First-principles data

Formula & Symmetry & System & Functional & Remark & Result \\
\hline
trigonal MnSrTeO$_{6}$ & P312, No. 149 & - & r²SCAN & - & elastic modulus C$_{33}$ 126.2 GPa; elastic modulus C$_{44}$ 44.93 GPa; maximum spin magnetic moment on a single atom 2.636 μB; Voigt-Reuss-Hill Poisson ratio ν$_{VRH}$ 0.290; longitudinal wave velocity of the polycrystalline aggregate 6.011 km/s; polycrystalline shear wave velocity 3.269 km/s \\
CrPt4Ni3 & I4/mmm & -3.6% uniaxial strain along [001] & r²SCAN & doubtful & local orbital moment on the most magnetic species 0.015 μB; energy difference ΔE with respect to the unstrained lattice 10.55 meV per atom; uniaxial stress σ (positive in tension) -6.623 GPa \\
Mo3Au5 & Pmm2 & - & AM05 & - & N(E) within ~0.2 eV of E$_{F}$ 0.494 states/eV per atom \\
trigonal AlPtLaO$_{6}$ & P312, No. 149 & - & MS2 & doubtful: it includes the strain energy of another functional's geometry & formation energy per atom -2.08 eV atom⁻¹ \\